Simulation summary

| formula | space group | system | method | remark | highest-frequency Γ mode without LO–TO splitting [1/cm] |
|---|---|---|---|---|---|
| ordered FrCs1.5Rb0.5H3 | #8 | - | PBEsol | without LO-TO splitting | 710 |
| LiHfIrSn | F-43m | - | PET-OMAD-S (machine-learned potential) | without LO-TO splitting | 369 |
| MoAs | #187 | in the MoP lattice | r²SCAN | without LO-TO splitting | 361 |
| Ga4Al4TeSe7 | P3m1 | +1% uniaxial strain along [11-20] | r2SCAN+D3(BJ) | without LO-TO splitting | 457 |
| ordered LaRuGe0.5Si0.5 | #99 | under 6 GPa pressure | r²SCAN | without LO-TO splitting | 359 |
| ordered Sn0.25Si0.75 | #156 | - | GFN1-xTB (tight binding) | without LO-TO splitting | 495 |
| ordered W0.5Mo0.5Pt | #47 | - | HSE06 | without LO-TO splitting | 211 |
| KNaTiF6 | #149 | biaxial ε_∥ = +3%, (10-10) plane | r²SCAN | without LO-TO splitting | 591 |
| AgPt5 | #12 | - | PBEsol | without LO-TO splitting | 207 |
| Ag2ScBO4 | I-4 | +3.6% shear strain between [100] and [001] | PBEsol | without LO-TO splitting | 846 |
| WC-type ZrS | P-6m2 | -1% biaxial strain in the (10-10) plane | PBEsol | without LO-TO splitting | 339 |
| ordered Mg0.5Cd0.5S0.25Te0.75 | #8 | under 1 GPa pressure | PBEsol | without LO-TO splitting | 307 |
| ordered MgSe0.4Te0.6 | #119 | in the Mg5S2Te3 lattice | r²SCAN | without LO-TO splitting | 316 |
| ordered Hg0.75Zn0.25Se | #160 | +2% biaxial strain in (11-20), no Poisson relaxation | r²SCAN | without LO-TO splitting | 202 |
| AuBr3 | #2 | under 1.5 GPa pressure | rVV10 | without LO-TO splitting | 227 |
| ordered Sc0.25In0.25Al0.5N | #10 | - | PET-OMAD-S (machine-learned potential) | without LO-TO splitting | 667 |
| NbV2In3 | #12 | - | PBEsol | without LO-TO splitting | 237 |
| In5NP4 | #160 | - | r²SCAN | without LO-TO splitting | 507 |
| Rh2PdAuNi4Ge4 | #107 | - | PET-OMAD-S (machine-learned potential) | without LO-TO splitting | 316 |
| ordered ZrS0.5Se1.5 | #2 | - | r2SCAN+rVV10 | without LO-TO splitting | 305 |
| LaTaAsO | #129 | - | MACE-MPA-0 (machine-learned potential) | without LO-TO splitting | 453 |
| BAlAs2 | Pmm2 | +3% biaxial strain in the (001) plane | HSE06 | without LO-TO splitting | 629 |
| HfSnO4 | #15 | biaxial ε_∥ = -0.75%, (100) plane | PBEsol | without LO-TO splitting | 729 |
| PtNiCu2 | P4/mmm | - | vdW-DF2 | without LO-TO splitting | 199 |